tetragonal Ca4SbTe2Cl (I4/mmm, No. 139)
functional: r2SCAN meta-GGA
E_f: -1.84 eV/atom

orthorhombic AlInCdO4 (Imma, No. 74)
functional: r2SCAN+D3(BJ)-ATM
E_f: -2.19 eV/atom

tetragonal Al2LaMg (P4/mmm, No. 123)
functional: optB88-vdW
E_f: -0.29 eV/atom

cubic IrLiCs2O6 (Fm-3m, No. 225)
functional: r2SCAN meta-GGA
E_f: -1.09 eV/atom

V3Ge (P4/mmm)
functional: r2SCAN meta-GGA
E_f: -0.30 eV/atom
experiment: V3Ge (cubic, Pm-3n): formation enthalpy = -0.3659 eV/atom (298 K)

cubic PbOsNbLi (F-43m, No. 216)
functional: DFT-LDA
E_f: -0.03 eV/atom

monoclinic GaNa3P2O8 (C2/m, No. 12)
functional: r2SCAN+D4
remark: doubtful: it includes the strain energy of another functional's geometry
E_f: -2.47 eV/atom

tetragonal Zr2Sc (I4/mmm, No. 139)
functional: r2SCAN meta-GGA
E_f: 0.05 eV/atom

hexagonal Sn2Ag3Ni3 (P-6m2, No. 187)
functional: HSE06 hybrid DFT
E_f: 0.08 eV/atom

YbLu3Co8 (P-4m2)
functional: DFT (PBEsol)
E_f: -0.24 eV/atom

tetragonal ordered V2Si0.25Ge0.75 (P422, No. 89)
functional: r2SCAN meta-GGA
E_f: -0.28 eV/atom

Rb2AgRhF6 (Fm-3m)
functional: SevenNet-0 (machine-learned potential)
E_f: -2.00 eV/atom

orthorhombic GaPdSc (Cmcm, No. 63)
functional: DFT-LDA
E_f: -0.84 eV/atom

orthorhombic ordered Hg0.25Cd0.75S0.5Se0.5 (Pmm2, No. 25)
functional: DFT (PBEsol)
E_f: -0.50 eV/atom

Li2SrPbSb2 (P-3m1)
functional: PBEsol+D3(BJ)
E_f: -0.68 eV/atom

tetragonal CrCu2S4 (P-42m, No. 111)
functional: r2SCAN meta-GGA
remark: doubtful: it includes the strain energy of another functional's geometry
E_f: -0.45 eV/atom

trigonal Zn2Pd (P-3m1, No. 164)
functional: HSE06 hybrid DFT
E_f: -0.36 eV/atom

ZrPt2Zn (P4/mmm)
functional: BLYP
E_f: -0.72 eV/atom

monoclinic Ga2CuLiSe3S (Cm, No. 8)
functional: PET-OMat-S (machine-learned potential)
E_f: -0.70 eV/atom

tetragonal ZnCu2Ti3 (P4/mmm, No. 123)
functional: HSE06 hybrid DFT
remark: doubtful
E_f: -0.11 eV/atom

rhombohedral ordered AgMg0.5Hg0.5F3 (R-3, No. 148)
functional: SCAN+rVV10
E_f: -2.07 eV/atom

Cu3Ge (Pm-3m)
functional: PET-OMAD-S (machine-learned potential)
E_f: -0.02 eV/atom

tetragonal InSe (I4/mcm, No. 140)
functional: DFT-LDA
remark: doubtful: it includes the strain energy of another functional's geometry
E_f: -0.38 eV/atom
experiment: InSe (phase not stated): formation enthalpy = -118 kJ/mol (powder, 298.15 K, uncertainty 13 kJ/mol, auxiliary data not documented, oxygen combustion calorimetry)

Y3ScCu4 (P4/mmm)
functional: HSE06 hybrid DFT
E_f: -0.25 eV/atom